Calculated properties

| formula | space group | system | theory | remark | result |
|---|---|---|---|---|---|
| bilayer of GaSe-type Ga2SeTe (Se-Ga-Ga-Te from the bottom) on SnSe2 midway between AbC AbbA and AbC BccB stacking | - | sites lettered from the bottom, anions in capitals, strained to a common lattice | optB86b-vdW | not checked against measurements; rough, as the gap is nearly or fully closed | electrostatic potential step (vacuum above minus below) 505.5 mV |
| H_i in a-In-Ga-O (In:Ga = 1:5) | - | mean over sites | HSE06 + transition-state theory with r2SCAN prefactors | a learned potential made the glass; not checked against measurements; a larger cell would probably lower r2SCAN's barrier at some sites | log10 of the lowest-barrier hop's rate per second (charge -1, from H on metal to a hydroxyl, at 100 °C) -1.9 |
| ZrN | Fm-3m | cleavage on the (110) plane, cut between atomic planes 1.62 Å apart, with Zr and N outermost on both sides | DFT-r2SCAN | r2SCAN probably overstates the clean faces' magnetism | traction (at a rigid opening of 1.4 Å) 22.1 GPa; traction (at a rigid opening of 1.9 Å) 10.2 GPa; traction (at a rigid opening of 2.6 Å) 4.17 GPa; traction (at a rigid opening of 3.6 Å) 1.59 GPa |
| ferroelectric orthorhombic Hf0.5Zr0.5O2 (space group Pca21) with 6.25% of the anion sites occupied by Se | - | stress-free, one quasi-random Hf16Zr16O60Se4 cell, uniform polarization reversal with oxygen crossing the cation planes, through Pbcm | DFT-r2SCAN | the same calculation in r2SCAN+rVV10 missed its lab check; real films switch at far lower fields | intrinsic coercive field from the path's steepest slope (forward) 8.4 MV/cm; intrinsic coercive field from the path's steepest slope (backward) 6.9 MV/cm |